compound & space group & system & theory & V/N [A^3/atom] \\
\hline
SrLa$_{2}$Ni$_{3}$Ag$_{3}$ & P$\bar{6}$2m & - & PET-OMat-S (machine-learned potential) & 22.7 \\
HfZr$_{3}$Se$_{12}$ & Cm & -3% [010] uniaxial strain & SevenNet-0+D3(BJ) (machine-learned potential) & 22.2 \\